DFT results

## amorphous InGaZnO4 of low density (5.53 g/cm³), O atom (of a hydroxyl; neighbours Ga at 1.87 Å (which has 4 O), In at 2.24 Å (6 O); H at 1.019 Å; 1.02 Å from the defect) at interstitial H (charge -1; as a hydroxyl; nearest metals Ga at 2.2 Å, Zn at 2.4 Å, In at 2.7 Å, Ga at 2.8 Å and Zn at 2.9 Å)
LAK ΔSCF on r2SCAN geometries results
remark: a learned potential made the glass; metals trap two of the electrons, and in HSE06 such forms are almost never as stable as charge +1; includes a lasting rearrangement of the glass; without the cell's charged background, about 0.2 eV higher per unit of positive charge
O 1s XPS binding energy shift vs. the mean over O atoms in the defect-free film: 1.14 eV